DFT results

## In2BSb3 (I-4m2), (100) facet, 4.2 Å film
HSEsol results
calculated band gap: 0.60 eV

## BiSc2La2Sb (I4mm)
HSE results
calculated band gap: 0.00 eV

## HfCoFeSi2 (I-4m2)
HISS results
calculated band gap: 0.00 eV

## CsRbTe3 (Cmc21)
HSE results
calculated band gap: 1.30 eV